{"formula": "hydroxylated (-111) surface of monoclinic HfO2 with 2.3 terminal and 2.3 bridging OH groups per nm²", "case": "surface Hf atom (bonded to 6 O, and to Cl of the adsorbate; 1.8 Å below the adsorbate-free surface's top heavy atom; one of 2 alike) beside intact adsorbed InCl3, areal coverage of 0.76 per square nanometer", "xc": "r2SCAN ΔSCF on r2SCAN+rVV10 geometries", "remark": "its lab check passed, but had no case like this; its calibration, in a metal, may not carry over; less sure for a transition metal in a compound", "BE(Hf 4f7/2) relative to E_vac of the surface prior to adsorption (single-line experimental calibration) [eV]": 21.43}